Crystal  Symmetry  Case  Theory  Remark  Result
clean W(110)  -  reaction MoCl5 → MoCl4* + Cl* at a full inhibitor layer of pentanenitrile (bound by BuCN → C5H8N* + ½ H2; 2.7 per nm²), 1.48 nm² surface unit cell  r2SCAN+rVV10  not checked against measurements; the inhibitors move aside, over an unknown barrier  energy of the adsorbed products relative to the separated reactants -2.04 eV
diamond cubic silicon  -  Li(i)-Vac(Si), q = +1, S = 1, approx. Cs point group  r2SCAN on HSE06 geometries  -  total lithium spin population 0.29 electrons; total silicon spin population 1.71 electrons
NH2/NH-terminated amorphous Si3N4 (4.3 NH2/nm², 4.3 NH/nm²)  -  reaction C6H4N3* + H2 → benzotriazole + H* at a full inhibitor layer of benzotriazole (bound by benzotriazole + NH2* → C6H4N3* + NH3; 3.4 per nm²), 1.16 nm² periodic slab, gas held at 10 Pa  transition-state theory on optB88-vdW//r2SCAN+rVV10  r2SCAN+rVV10 missed its lab check on layers' densities and losses; its edge-sharing tetrahedra may be unusually reactive; one patch of a glass that a learned potential made; the loss may only thin the layer; the slab has a lower form  log10 of the site-normalised net rate (s⁻¹) at 150 °C, parallel reactions not considered -25.5; log10 of the site-normalised net rate (s⁻¹) at 250 °C, parallel reactions not considered -20.2; log10 of the site-normalised net rate (s⁻¹) at 350 °C, parallel reactions not considered -16.6; log10 of the site-normalised net rate (s⁻¹) at 450 °C, parallel reactions not considered -14.0
C  Fd-3m  O on C's site  DD-RSH-CAM  a charge may not be stable  minimum stable charge q_min -2 e
reaction of [Pb(H2O)6]²⁺ with C3H4N2 in water to give [Pb(C3H4N2)(H2O)4]²⁺ and 2 H2O  -  ligand, in any protonation state: pyrazole  PBE0-D3(BJ)/SMD//B3LYP-D4 with no outer waters  the same calculation in ωB97M-V/SMD missed its lab check; the method's mean absolute error on like measurements is 8.8 log units  common logarithm of the equilibrium binding constant at 25 °C 0.8
bare TiN(100)  -  reaction HfCl4 → HfCl3* + Cl* at a full inhibitor layer of acetylacetone (enol) (bound by Hacac → C5H7O2* + ½ H2; 3.4 per nm²), 1.78 nm² cell  optB88-vdW//r2SCAN+rVV10  not checked against measurements  energy of the adsorbed products relative to the separated reactants 0.12 eV
silicon-rich amorphous SiN:H containing 13 at.% hydrogen (modeled as Si52N56H16)  -  reaction Si-N + H2 → Si-H + H-N of one molecule with one Si-N bond, transition-state structure, one representative bond of initial length 1.75 Å between the attacked Si (bound to 4 N) and the departing N (bound to 3 Si, at 125° and 127° to the bond)  r2SCAN+rVV10  the glass is a bond-switching model; other bonds change too; the highest of 2 saddles; a higher saddle may lie on the way  QTAIM charge of the attacked Si center 3.08 e; leaving N Bader charge -2.13 e; Bader charge of the molecule-derived attacking H -0.56 e; Bader charge on the transferred H atom 0.39 e
reaction Ru(acac)(CO)2* → Ru(acac)(CO)* + CO* on Ru(0001)  -  acac: acetylacetonate  rev-vdW-DF2  this method puts whole depositions too far uphill  ΔE of reaction with adsorbates at infinite separation 0.14 eV
RhAl (rhodium aluminide)  No. 221  interstitial carbon diffusion  PBEsol on rescaled r2SCAN geometries  not checked against measurements  migration barrier for 3D diffusion without ZPE correction 0.43 eV; 3D diffusion barrier with r2SCAN zero-point correction 0.39 eV
amorphous HfO2 with 6.7 OH/nm²  -  reaction O-H* + HfCl4 → O-HfCl3* + HCl at a full inhibitor layer of aniline (bound by aniline + OH* → C6H6N* + H2O; 4.2 per nm²), 1.19 nm² periodic slab, gas held at 10 Pa  transition-state theory on ωB97M-V//r2SCAN+rVV10  not checked against measurements; one patch of a glass that a learned potential made; with estimated vibrations  kB T² d ln k/dT for the reaction from the adsorbed state at 250 °C 0.94 eV; log10 k_fwd (k_fwd in s⁻¹, adsorbed reactant) at 250 °C 4.1; base-10 logarithm of the reverse rate coefficient in s⁻¹ at 250 °C -1.6; Arrhenius activation energy for product desorption into the gas phase at 250 °C 0.17 eV; log10 k_des (k_des in s⁻¹) for the gaseous product at 250 °C 12.6; lg of the reactive collision probability at the surface at 250 °C -8.0
Yb(C5H5)3 (solid)  -  molecular solid, space group P212121, 4 formula units in the primitive cell  rev-vdW-DF2  this method missed its lab check on differences between like compounds; probably too high, as the crystal has no thermal expansion or disorder  entropy change from crystal to vapour at 298 K and a pressure of 1 bar 203 J/(mol K)
ZnInGaO4  R3m  K on In's site, in the growth that favours it most, with chemical potentials relative to the elements of -2.23 eV for K and -2.98 eV for In  r2SCAN with HSE06 band edges + a polaron self-interaction correction  not checked against measurements  defect formation energy at the valence band maximum (q = -1) 5.77 eV
W at the coincidence interface of Mo(110) with Ta-terminated WC-type TaN(0001)  -  one solute atom per 1.05 nm², matched at 15:14 surface cells, rotated by 0.4°, TaN strained by 1.4% and -0.7%  RPBE  the same calculation in r2SCAN missed its lab check; an idealized interface, with no sites tried inside the TaN  Rice-Wang ΔW_sep per solute, solute retained on the cleaved TaN surface (< 0 embrittling) 1.54 eV
atomic C adsorbed on Si-terminated TiSi(210) (axes b < c < a)  -  -  rev-vdW-DF2  this method missed its lab check; the surface itself rearranges  formation energy referenced to gas-phase CH4 and H2 2.16 eV
gas-phase dissociative electron attachment e⁻ + MeSO3H → CH3SO2 + OH⁻  -  parent molecule: methanesulfonic acid  CCSD(T)//ωB97X-D3(BJ)  not checked against measurements  thermodynamic threshold (T = 0 K) 2.01 eV
gaseous CrO2H(OiPr)  -  name: hydrido(isopropoxo)dioxochromium  B2GP-PLYP-D3(BJ)//ωB97X-D3(BJ)  not checked against measurements; the double hybrid and the other functionals disagree  vertical electron affinity 0.83 eV
F⁻ attack on a Ge(OH)3-OGeH3 cluster representing GeO2 with Ge–O bond rupture in aqueous medium  -  associative pathway, 3 additional explicit waters, etchant concentration 1 mol/L  PBE0-D3(BJ)/SMD//B3LYP-D4  this method missed its lab check  overall free-energy barrier ΔG‡ (25 °C, largest climb from the reactants or any earlier minimum) 71.5 kJ/mol; common logarithm of the transition-state theory (TST) rate per bond per second in 1 molar etchant at 25 °C 0.3
reaction Ta(cyclo[CCHCHCHCH])* → Ta* + cyclo[CCHCHCHCH]* on N-terminated ε-TaN(10-11)  -  -  harmonic transition-state theory on optB88-vdW//rev-vdW-DF2  the same calculation in rev-vdW-DF2 missed its lab check on barriers; a much lower path may exist  log₁₀ of the forward rate constant kf (s⁻¹) at 200 °C -11.6; log₁₀ of the forward rate constant kf (s⁻¹) at 300 °C -7.2; log₁₀ of the forward rate constant kf (s⁻¹) at 400 °C -4.1; log10 of the reverse rate constant in s⁻¹ at 300 °C, per site at unit coverages 1.2
a free-standing (111) film of 5 cation layers cut from cubic (fluorite, Fm-3m) CeO2  -  with 1 H2O taken up on each face per 51 Å² cell  LDA on r2SCAN+rVV10 geometries  not checked against measurements  energy relative to the bulk cubic (fluorite, Fm-3m) phase and free H2O at 0 K 236.9 meV per cation
porous OSG low-k dielectric (SiCOH) with Si:CH3 = 3:2 (represented by Si27C18O45H54)  -  reaction Si-CH3 + H2 → Si-H + CH4 of one molecule with one Si-CH3 bond, 1.84 Å bond selected for a low-energy activated complex, first shell of 3 O and 1 C for the attacked Si, 3 H and 1 Si for the leaving C, Si–C–neighbor angles 110°, 111°, 111°  PBE0-D3(BJ) on r2SCAN+rVV10 geometries  not checked against measurements; the glass is a bond-switching model  energy of the pre-reaction complex relative to the gas-phase molecule and the bare glass -0.08 eV
a-SiO2-coated a-InGaZnO4  -  Si atom (bonded to 4 O at 1.60 to 1.62 Å; 3.8 Å into the amorphous SiO2 from the interface) in a stack  HSE06 ΔSCF  atoms' shifts narrowly missed their lab check; one small model of the interface; the frozen core made Si's shifts 12% too large in test molecules  ΔBE(Si 2p) vs. the amorphous SiO2 interior mean -0.03 eV
amorphous ternary oxide containing indium and zinc in a mole ratio of 1 to 2  -  Zn atom (bonded to 4 O; 3.80 Å from the defect) at an O vacancy (charge +2; the missing O was bonded to 2 In and 2 Zn; nearest metals In at 2.2 Å, Zn at 2.3 Å, Zn at 2.4 Å, In at 2.6 Å and Zn at 3.4 Å)  DFT-r2SCAN  not checked against measurements; a learned potential made the glass; includes a lasting rearrangement of the glass; without the cell's charged background, about 0.2 eV higher per unit of positive charge; with the core hole its sign may differ  Zn 1s BE shift (initial state only) vs. mean Zn BE of the defect-free film 0.00 eV; initial-state contribution to the Zn 1s binding energy shift, referenced to the same atom with no defect present 0.13 eV
cobalt on the Ru sublattice at the Σ3 (112)[1-10] symmetric tilt grain boundary in RuAl with the CsCl structure  -  boundary loaded with 2.29 solute atoms per nm²  PBEsol + Landauer transport  the same calculation in r2SCAN missed its lab check on pure metals' clean boundaries; what a magnetic solute adds depends strongly on the functional; the functionals differ on the solute's moment; may not be converged  additional specific resistance due to the solute 0.153 fΩ m²; AR 0.775 fΩ m²; mean probability of electron backscattering at the interface 51.5 %; areal Landauer conductance 0.6640 ×10¹⁵ S/m²
WSe2 (3 ML, layer sequence AbA BcB CbC)  -  registry given bottom first, anions in caps  r2SCAN+rVV10  not checked against measurements  average electrostatic potential at the atoms of layer 2 relative to those of layer 1 (layers numbered from the bottom) -39.6 mV; 2D electron density gained by layer 2 from layer 1 beneath it 1.34 ×10¹² cm⁻²; average electrostatic potential at the atoms of layer 3 relative to those of layer 2 (layers numbered from the bottom) -7.7 mV; 2D electron density gained by layer 3 from layer 2 beneath it 0.08 ×10¹² cm⁻²
polar o-Hf0.5Zr0.5O2 co-doped on the cation sublattice with Y (12.5%) and Nb (12.5%)  -  unstressed, one Hf12Zr12Y4Nb4O64 SQS, uniform polarization inversion, SA-type oxygen displacement across the cation planes, Pbcm structure on the path  HSE06 on r2SCAN+rVV10 geometries  -  theoretical energy gap (at the transition state) 4.6 eV
B1 magnesium oxide  -  C(i), charge state 0, 2 unpaired spins, defect concentration 1e20 cm⁻³  r2SCAN + T-matrix and Boltzmann transport  this method missed its lab check; leaves out scattering by the defect's spin or reorientation  phonon thermal conductivity kph at room temperature for a Casimir length of 20 nm 15.4 W m-1 K-1; phonon thermal conductivity kph at room temperature for a Casimir length of 100 nm 23.4 W m-1 K-1; phonon thermal conductivity kph at room temperature for a Casimir length of 1000 nm 31.2 W m-1 K-1
isolated neutral O–Hf atom pair  -  most stable electronic state found, E = 0 for the dissociated atoms  scalar-relativistic ωB97M-V  not checked against measurements; lacks spin-orbit coupling, which matters here  interaction potential at an internuclear distance of 0.8 Å 142.3 eV; interaction potential at an internuclear distance of 0.9 Å 79.61 eV; interaction potential at an internuclear distance of 1 Å 44.06 eV; interaction potential at an internuclear distance of 1.1 Å 22.53 eV; interaction potential at an internuclear distance of 1.2 Å 9.346 eV; interaction potential at an internuclear distance of 1.3 Å 1.178 eV
gaseous Fe(CO)3(NMe3)⁺  -  cation of: tricarbonyl(trimethylamine)iron  ωB97M-V//ωB97X-D3(BJ)  a ground state's spin is unsure  ground state multiplicity M 4
the intermediate in the aqueous cleavage of the Si-O bond of Si(OSiH3)(OH)F-OSiH3 (a cluster model of SiO2) by F⁻  -  3 further explicit waters, etchant at 1 mol/L, associative path; at this point: adduct  ωB97M-V/SMD//B3LYP-D4  -  Wiberg bond index of the Si–O bond to the leaving group 0.65; intrinsic atomic orbital partial charge on the central silicon atom 1.94 e; intrinsic atomic orbital (IAO) charge of the departing oxygen -1.00 e
isolated neutral Xe–Ta atom pair  -  head-on approach along the lowest potential curve found, at the stated c.m. energy  scalar-relativistic r2SCAN  not checked against measurements; lacks spin-orbit coupling, which matters here  distance of closest approach at 1 eV 2.447 Å; distance of closest approach at 3 eV 2.197 Å; distance of closest approach at 10 eV 1.900 Å; distance of closest approach at 30 eV 1.610 Å; distance of closest approach at 100 eV 1.289 Å
gas-phase dissociation SiMe2 → SiMe + CH3  -  -  r2SCAN-D4//ωB97X-D3(BJ)  not checked against measurements  bond dissociation energy D_0 2.91 eV
gaseous Ni(NH2)  -  name: amidonickel  B2GP-PLYP-D3(BJ)//ωB97X-D3(BJ)  not checked against measurements; a ground state's spin is unsure; spin-contaminated; an electronic state is unsure  vertical electron detachment energy of the anion 1.06 eV